Task: estimate the GGA-PBEsol result for Cs₂TiBr₅I in I4mm (ε_biax = +1% in the (110) plane, all other strains zero).
Answer: lowest optical phonon at the zone centre (negative if imaginary) 26.24 cm⁻¹

Q: What does r²SCAN give for Cd₃Mg₂SeTe₄ in I-4m2 (at p = 4 GPa)?
A: The lowest optical phonon at the zone centre (negative if imaginary) is 22.45 cm⁻¹, the mean electronic relative permittivity is 6.282 and the long-wavelength refractive index (mean over directions) is 2.506.

Q: What does HSEsol give for Zn₂N in Pnnm?
A: The lowest optical phonon at the zone centre (negative if imaginary) is -48.84 cm⁻¹.

Task: estimate the r²SCAN+rVV10 result for r-boron nitride in R3m (at p = 1.5 GPa).
Answer: lowest optical phonon at the zone centre (negative if imaginary) 754.2 cm⁻¹, mean lattice thermal conductivity at 300 K 298.2 W/(m K), lattice thermal conductivity across the c axis at 300 K 439.9 W/(m K) and mean lattice thermal conductivity at 300 K with a single isotope of each element 362.2 W/(m K)
When BN (h-BN, P63/mmc) at ambient pressure is measured, the thermal conductivity is 390 W/(m K) (in the basal plane, 298 K). When BN (phase not stated) at ambient pressure is measured, the thermal conductivity is 60 W/(m K) (ceramic, 298 to 373 K).

Task: estimate the r²SCAN+D3(BJ) result for SrBiPO₆ in P312.
Answer: lowest optical phonon at the zone centre (negative if imaginary) 110.1 cm⁻¹, mean electronic relative permittivity 3.923, long-wavelength refractive index (mean over directions) 1.981 and birefringence (extraordinary less ordinary index) -0.378

Q: What does SevenNet-0 (machine-learned potential) give for LaZnAl in Imm2 (-1% equibiaxial strain in (001))?
A: The lowest optical phonon at the zone centre (negative if imaginary) is 39.15 cm⁻¹.

Task: estimate the r²SCAN result for Mg6NbV2Pb3 in C2/m (on the lattice of Mg6Ti2NbPb3).
Answer: lowest optical phonon at the zone centre (negative if imaginary) 68.62 cm⁻¹

Task: estimate the r²SCAN result for SrCaIn₄O₈ in F-43m.
Answer: lowest optical phonon at the zone centre (negative if imaginary) 95.27 cm⁻¹, mean electronic relative permittivity 3.754, long-wavelength refractive index (mean over directions) 1.938 and birefringence (extraordinary less ordinary index) 0.000

Task: estimate the rVV10 result for YHBrI in P63mc (+1% uniaxial strain along [0001]).
Answer: lowest optical phonon at the zone centre (negative if imaginary) 16.57 cm⁻¹

Task: estimate the r²SCAN result for GaBP2 in P3m1 (-3% biaxial strain in the (0001) plane).
Answer: lowest optical phonon at the zone centre (negative if imaginary) 72.65 cm⁻¹

Task: estimate the r²SCAN+D3(BJ) result for P (elemental phosphorus) in P2/m (uniaxial ε_[010] = +1%, ε_⊥ = 0).
Answer: lowest optical phonon at the zone centre (negative if imaginary) 160.4 cm⁻¹

Task: estimate the GGA-PBEsol result for Sn₃SeS in Cmcm.
Answer: lowest optical phonon at the zone centre (negative if imaginary) -55.30 cm⁻¹

Task: estimate the GGA-PBEsol result for MoPd in Pmma.
Answer: lowest optical phonon at the zone centre (negative if imaginary) 99.56 cm⁻¹

Q: What does SevenNet-0 (machine-learned potential) give for Co₄NbV₃ in I4/mmm?
A: The lowest optical phonon at the zone centre (negative if imaginary) is -71.64 cm⁻¹.

Q: What does SOGGA give for RaPtBr₆ in R-3m?
A: The lowest optical phonon at the zone centre (negative if imaginary) is -35.30 cm⁻¹.

Task: estimate the r²SCAN+D4 result for BaSrSbF in P4/nmm.
Answer: lowest optical phonon at the zone centre (negative if imaginary) 33.06 cm⁻¹

Task: estimate the r²SCAN result for Mg2HgZn2S5 in R3m.
Answer: lowest optical phonon at the zone centre (negative if imaginary) 24.23 cm⁻¹

Task: estimate the MACE-MPA-0 (machine-learned potential) result for CrCoNi₂ in P4/mmm (keeping the CrCoPt₂ lattice).
Answer: lowest optical phonon at the zone centre (negative if imaginary) 116.9 cm⁻¹

Task: estimate the GGA-PBEsol result for AgSiAs in R3m.
Answer: lowest optical phonon at the zone centre (negative if imaginary) 64.52 cm⁻¹

Task: estimate the r²SCAN result for In₄PAs₂Sb in P-4m2 (remark: doubtful).
Answer: lowest optical phonon at the zone centre (negative if imaginary) 40.31 cm⁻¹

Task: estimate the GGA-PBEsol result for Pb₃O₄ (lead tetroxide) in Pbam.
Answer: lowest optical phonon at the zone centre (negative if imaginary) 30.05 cm⁻¹, mean electronic relative permittivity 6.874 and long-wavelength refractive index (mean over directions) 2.622
Experimentally, Pb3O4 (minium) has a refractive index of 2.42 (at 589 nm, single value).

Q: What does HSE give for TiCr₅ in C2/m (-2.4% equibiaxial strain in (010))?
A: The lowest optical phonon at the zone centre (negative if imaginary) is 217.9 cm⁻¹.

Q: What does r²SCAN give for Co₃PtMn₄ in Im-3m?
A: The lowest optical phonon at the zone centre (negative if imaginary) is 133.5 cm⁻¹.

Q: What does GGA-PBEsol give for Hf2RhCu3 in P4mm (at 16 GPa)?
A: The lowest optical phonon at the zone centre (negative if imaginary) is 89.11 cm⁻¹.